DFT results

| formula | space group | case | method | remark | surface formation energy [J m⁻²] |
|---|---|---|---|---|---|
| VPd2NiGe2 | P21/m | (001) surface, 7.2 Å film | PBEsol+SOC | - | 2.0 |
| PtSbAs | P2_13 | (0 0 1) surface, slab thickness = 6.2 Å | PBEsol | - | 1.0 |
| IrPdCuGa | F-43m | (1 1 0) surface, slab thickness = 6.3 Å | r²SCAN | - | 1.8 |
| K2NaSbO4 | I-4 | (1 0 0) surface, slab thickness = 9.2 Å | r²SCAN | doubtful: it includes the strain energy of another functional's geometry | 0.4 |